Simulation summary

a free-standing (001) film of 6 cation layers cut from monoclinic (P21/c) Hf0.5Zr0.5O2, Hf and Zr in alternate planes, with 2 HCl taken up on each face per 27 Å² cell | one-shot HSE06 on r2SCAN+rVV10 orbitals and geometries (remark: not checked against measurements; sensitive to the arrangement of H) | ionisation energy change ΔIE from the bare film (bulk band-edge reference, two-face average) 1.29 eV
a free-standing (010) film of 6 cation layers cut from antipolar orthorhombic (Pbca) ZrO2, indexed on a 10.1 × 5.3 × 5.1 Å cell, with 2 H2O taken up on each face per 51 Å² cell | one-shot HSE06 on r2SCAN+rVV10 orbitals and geometries (remark: not checked against measurements; sensitive to the arrangement of H) | ionisation energy change ΔIE from the bare film (bulk band-edge reference, two-face average) -1.71 eV